Calculated properties

Pd5Tl (space group Cmmm) | BLYP | density of states within about 0.2 eV of the Fermi energy: 1.109 states/eV per atom
WZnAl2 (space group I-4m2), at 10 GPa | MS2 | density of states within about 0.2 eV of the Fermi energy: 0.126 states/eV per atom
TiNbVW (space group F-43m), at 4.5 GPa | r2SCAN+D3(BJ) | density of states within about 0.2 eV of the Fermi energy: 1.536 states/eV per atom | Fermi velocity averaged over the Fermi surface: 4.037 10⁵ m/s
Mg2ScZrAu2Cu2 (space group P-4m2) | WC | density of states within about 0.2 eV of the Fermi energy: 0.597 states/eV per atom